First-principles data

Task: estimate the PBEsol + non-self-consistent spin-orbit coupling on rescaled r²SCAN geometries result for cubic Ir [Fm-3m] (remark: not checked against measurements).
Answer: bulk Sharvin conductance per unit area in the [1-21] direction at room temperature 1.92 ×10¹⁵ S/m²

Q: What does PBEsol + non-self-consistent spin-orbit coupling on rescaled r²SCAN geometries give for TaSi2 [P6222] (remark: not checked against measurements)?
A: The bulk Sharvin conductance per unit area in the [2-1-10] direction at room temperature is 0.372 ×10¹⁵ S/m².

Q: What does r²SCAN on rescaled PBEsol geometries give for cubic Pt [Fm-3m] (remark: not checked against measurements)?
A: The bulk Sharvin conductance per unit area in the [001] direction at room temperature is 2.07 ×10¹⁵ S/m².

Q: What does RPBE on rescaled r²SCAN geometries give for cubic RuAl [Pm-3m] (remark: not checked against measurements)?
A: The bulk Sharvin conductance per unit area in the [110] direction at room temperature is 1.33 ×10¹⁵ S/m².

Q: What does RPBE on rescaled r²SCAN geometries give for hexagonal Os [P63/mmc] (remark: not checked against measurements)?
A: The bulk Sharvin conductance per unit area in the [11-20] direction at room temperature is 1.17 ×10¹⁵ S/m².

Q: What does r²SCAN on rescaled PBEsol geometries give for cubic CoAl [Pm-3m] (remark: not checked against measurements)?
A: The bulk Sharvin conductance per unit area in the [10-1] direction at room temperature is 0.379 ×10¹⁵ S/m².

Task: estimate the r2SCAN result for tetragonal MoSi2 [I4/mmm] (remark: not checked against measurements).
Answer: bulk Sharvin conductance per unit area in the [110] direction at room temperature 0.113 ×10¹⁵ S/m²

Task: estimate the PBEsol on rescaled r²SCAN geometries result for Mo [Im-3m] (remark: not checked against measurements).
Answer: bulk Sharvin conductance per unit area in the [1-1-1] direction at room temperature 1.29 ×10¹⁵ S/m²

Task: estimate the RPBE on rescaled r²SCAN geometries result for cubic Mo3Al [Pm-3n] (remark: not checked against measurements).
Answer: bulk Sharvin conductance per unit area in the [100] direction at room temperature 0.564 ×10¹⁵ S/m²

Q: What does PBEsol on rescaled r²SCAN geometries give for cubic RuSi [Pm-3m] (remark: not checked against measurements)?
A: The bulk Sharvin conductance per unit area in the [1-21] direction at room temperature is 0.454 ×10¹⁵ S/m².

Q: What does PBEsol + non-self-consistent spin-orbit coupling on rescaled r²SCAN geometries give for cubic W [Im-3m] (remark: not checked against measurements)?
A: The bulk Sharvin conductance per unit area in the [1-21] direction at room temperature is 0.858 ×10¹⁵ S/m².

Task: estimate the RPBE on rescaled r²SCAN geometries result for tetragonal TaP [I41md] (remark: not checked against measurements).
Answer: bulk Sharvin conductance per unit area in the [110] direction at room temperature 0.0534 ×10¹⁵ S/m²

Task: estimate the r2SCAN result for cubic TiN [Fm-3m] (remark: not checked against measurements).
Answer: bulk Sharvin conductance per unit area in the [1-21] direction at room temperature 1.28 ×10¹⁵ S/m²

Q: What does RPBE on rescaled r²SCAN geometries give for cubic RhAl [Pm-3m] (remark: not checked against measurements)?
A: The bulk Sharvin conductance per unit area in the [111] direction at room temperature is 0.427 ×10¹⁵ S/m².

Task: estimate the r2SCAN result for tetragonal TaAs [I41md] (remark: not checked against measurements).
Answer: bulk Sharvin conductance per unit area in the [1-10] direction at room temperature 0.0438 ×10¹⁵ S/m²

Q: What does PBEsol on rescaled r²SCAN geometries give for cubic Ag [Fm-3m] (remark: not checked against measurements)?
A: The bulk Sharvin conductance per unit area in the [100] direction at room temperature is 0.870 ×10¹⁵ S/m².